Computed values

crystal & symmetry & system & expt. & theory & remark & result \\
\hline
BiGaSe3 & R3m & - & - & rVV10 & - & lowest optical phonon at the zone centre (negative if imaginary) 16.96 cm⁻¹ \\
CrB-type YGe & Cmcm & +2.4% shear strain between [010] and [100] & - & r²SCAN & - & mean distance to the nearest neighbour 2.827 Å; shortest distance from Ge to its first shell of neighbours 2.687 Å; longest distance from Ge to its first shell of neighbours 3.247 Å \\
SbPSSe2 & Cm & - & - & MS1 & - & electron effective mass 0.19 electron masses \\
Nb6C2ON3 & Cm & under biaxial strain of +2.4% in the (001) plane & - & r²SCAN & - & density of states within about 0.4 eV of the Fermi level 0.152 states/eV per atom; energy relative to the unstrained cell 22.09 meV/atom; mean in-plane stress, positive in tension 12.24 GPa \\
Cs2K2ZnP2 & R-3m & +1.5% biaxial strain parallel to (11-20), zero out-of-plane strain & - & r2SCAN+rVV10 & - & calculated band gap 1.13 eV \\
TiZn2Al & P4/mmm & - & - & HSE06 & without LO-TO splitting & highest zone-center phonon 345 cm⁻¹ \\
ordered Ga0.2Al0.8P0.4As0.6 & I-4m2 & under uniaxial strain of -0.75% in the [110] direction & - & r²SCAN & - & mean transverse strain 0.242 % \\
ordered Ga0.625Al0.375Te0.125Se0.875 & P3m1 & under biaxial strain of -1.5% in the (0001) plane & - & LDA & - & calculated band gap 0.32 eV \\
CdGeTeO6 & P312 & - & - & SevenNet-l3i5+D3(BJ) (machine-learned potential) & without LO-TO splitting & highest zone-center phonon 677 cm⁻¹ \\
ordered TaSi0.5Ge0.5 & Amm2 & - & - & PBEsol+SOC & doubtful & mean Fermi velocity 4.429 10⁵ m/s \\
Ti3S2Se4 & P3m1 & - & - & rVV10 & without LO-TO splitting & highest zone-center phonon 339 cm⁻¹ \\
YLu3Sb2S2 & Cm & - & - & SevenNet-0 (machine-learned potential) & - & volume 24.0 Å³ per atom \\
Sc4AgZn & P4/mmm & - & - & MACE-MPA-0 (machine-learned potential) & - & bulk modulus 53 GPa \\
Hf2W3Mn & R-3m & - & - & MACE-MPA-0 (machine-learned potential) & - & formation energy -0.19 eV per atom \\
GeSbSe3 & R-3 & - & - & r2SCAN+D3(BJ) & - & formation energy -0.28 eV per atom \\
SnBi4S7 & P-3m1 & under uniaxial strain of +2.4% in the [11-20] direction & - & vdW-DF2 & - & energy relative to the unstrained cell 3.130 meV/atom; uniaxial stress, positive in tension 1.455 GPa \\
Cs2NaInH6 & Fm-3m & P = 3 GPa & - & OFR2 & - & volume 15.2 Å³ per atom \\
PdIn2 & I4/mcm & - & - & r²SCAN & - & resistivity from phonons at 300 K (in the basal plane) 13.55 μΩ cm; resistivity from phonons at 300 K (along c) 20.35 μΩ cm; electron-phonon coupling constant λ 0.632; electrons' mean free path at 300 K 8.621 nm \\
Al5N3As2 & R3m & - & - & rev-vdW-DF2 & - & density of states within about 0.2 eV of the Fermi level 0.269 states/eV per atom \\
Ca2AuO2Br & R-3m & - & - & BLYP & - & volume 21.2 Å³ per atom \\
CaIn2PbIBr5 & P1 & - & - & r²SCAN & - & highest zone-centre vibration of the computed cell 188.5 cm⁻¹; energy of mixing from CaIn2PbBr6 and CaIn2PbI6 in the R3 structure 0.948 meV/atom \\
MnFe2Ni & I4/mmm & - & - & OFR2 & doubtful: it includes the strain energy of another functional's geometry & formation energy -0.01 eV per atom \\
Hf2GaC & P63/mmc & - & - & HSE06 & - & lowest optical phonon at the zone centre (negative if imaginary) 53.35 cm⁻¹ \\
EuLaZn3In & P3m1 & - & - & HSE06 & - & calculated band gap 0.00 eV \\
Hf2ZrAl & P4/mmm & - & - & r²SCAN & - & volume 20.4 Å³ per atom \\
NaBaOH & P4/nmm & - & - & GGA-PBEsol & doubtful & hole mass (harmonic mean over directions) 1.362 m_e \\
Zn2Cd3In2S8 & F222 & - & - & GGA-PBEsol & doubtful & mean electronic relative permittivity 6.339; long-wavelength refractive index (mean over directions) 2.518 \\
Sr4GeSI2 & P2/m & - & - & PBE0 & - & calculated smallest direct gap 1.298 eV \\
ordered Ga0.4Al0.6As0.8Sb0.2 & R3m & - & - & PET-OMat-S (machine-learned potential) & - & volume 24.9 Å³ per atom \\
rhombohedral graphite (C) & R-3m & - & C (diamond, Fd-3m): highest zone-centre phonon = 1332 cm⁻¹ (single crystal, T2g, Raman) & rev-vdW-DF2 & without LO-TO splitting & highest zone-center phonon 1555 cm⁻¹ \\
Pb3Ge2Si & P3m1 & - & - & GGA-PBEsol & - & density of states within about 0.2 eV of the Fermi level 0.139 states/eV per atom; shear modulus (Hill average) 21.51 GPa; Young's modulus (Hill average) 55.37 GPa; elastic constant C11 75.85 GPa; elastic constant C12 30.35 GPa; elastic constant C13 24.28 GPa \\
chalcopyrite silver aluminum sulfide & - & +2.4% biaxial strain parallel to (110), zero out-of-plane strain & - & PET-OMat-S (machine-learned potential) & without LO-TO splitting & highest zone-center phonon 393 cm⁻¹ \\